r²SCAN predicts that RuSbO4 (P21/c, No. 14) has a magnitude of C$_{Q}$(Sb) of 108 MHz and a highest ν$_{NQR}$(Sb) of 32.1 MHz.
r2SCAN+rVV10 gives ScMgRbSe3 (P21/m, No. 11) a magnitude of C$_{Q}$(Mg) of 3.94 MHz, a highest ν$_{NQR}$(Mg) of 1.07 MHz, an electric field gradient V$_{zz}$ at Sc of 1.35 ×10²¹ V/m², a Sc quadrupolar asymmetry parameter η$_{Q}$ of 0.65, a magnitude of C$_{Q}$(Sc) of 7.16 MHz and a highest ν$_{NQR}$(Sc) of 1.47 MHz.
r²SCAN predicts that Ir2TaSc (Pm, No. 6) has a magnitude of C$_{Q}$(Ta) of 375 MHz and a highest ν$_{NQR}$(Ta) of 79.1 MHz.
r2SCAN+rVV10 gives GaMnCu2Te4 (I-42m, No. 121) a magnitude of C$_{Q}$(Mn) of 5.71 MHz, a highest ν$_{NQR}$(Mn) of 1.71 MHz, an electric field gradient V$_{zz}$ at Ga of -0.29 ×10²¹ V/m², a Ga quadrupolar asymmetry parameter η$_{Q}$ of 0.00, a magnitude of C$_{Q}$(Ga) of 1.19 MHz and a highest ν$_{NQR}$(Ga) of 0.597 MHz.
r²SCAN predicts that monoclinic calcium zirconium tantalum nitride Ca$_{2}$ZrTaN$_{4}$ (P2/m, No. 10) has a magnitude of C$_{Q}$(Ta) of 637 MHz and a highest ν$_{NQR}$(Ta) of 137 MHz.
r²SCAN gives orthorhombic Na$_{5}$IO$_{4}$Cl$_{2}$ (Amm2, No. 38) a magnitude of C$_{Q}$(Cl) of 4.78 MHz and a highest ν$_{NQR}$(Cl) of 2.55 MHz.
r²SCAN gives tetragonal titanium osmium palladium antimonide Ti$_{2}$OsPdSb$_{2}$ (I$\bar{4}$2d, No. 122) a magnitude of C$_{Q}$(Sb) of 40.5 MHz and a highest ν$_{NQR}$(Sb) of 10.8 MHz.
r²SCAN predicts that trigonal Sr-Mg-Ag-Al compound SrMgAg$_{2}$Al$_{2}$ (P$\bar{3}$m1, No. 164) has a magnitude of C$_{Q}$(Al) of 5.90 MHz and a highest ν$_{NQR}$(Al) of 1.77 MHz.
r2SCAN+rVV10 gives AcPaHfS6 (P-31c) a magnitude of C$_{Q}$(Hf) of 376 MHz, a highest ν$_{NQR}$(Hf) of 80.5 MHz, an electric field gradient V$_{zz}$ at S of 1.75 ×10²¹ V/m², a S quadrupolar asymmetry parameter η$_{Q}$ of 0.42, a magnitude of C$_{Q}$(S) of 2.93 MHz and a highest ν$_{NQR}$(S) of 1.51 MHz.
r²SCAN gives tetragonal Sr-Cu-Sn compound SrCu$_{4}$Sn$_{2}$ (I4/mcm, No. 140) a magnitude of C$_{Q}$(Cu) of 12.2 MHz, a highest ν$_{NQR}$(Cu) of 6.44 MHz, an electric field gradient V$_{zz}$ at Sn of -8.11 ×10²¹ V/m² and a Sn quadrupolar asymmetry parameter η$_{Q}$ of 0.05.
r²SCAN gives orthorhombic tantalum nickel boride TaNiB (Pnma, No. 62) a magnitude of C$_{Q}$(Ni) of 10.6 MHz, a highest ν$_{NQR}$(Ni) of 5.31 MHz, an electric field gradient V$_{zz}$ at B of 0.51 ×10²¹ V/m², a B quadrupolar asymmetry parameter η$_{Q}$ of 0.46, a magnitude of C$_{Q}$(B) of 0.499 MHz and a highest ν$_{NQR}$(B) of 0.258 MHz.
r²SCAN gives tetragonal Sc-Ni-Pt-Ga compound ScNiPt$_{4}$Ga$_{2}$ (P4/mmm, No. 123) a magnitude of C$_{Q}$(Ni) of 13.1 MHz and a highest ν$_{NQR}$(Ni) of 6.53 MHz.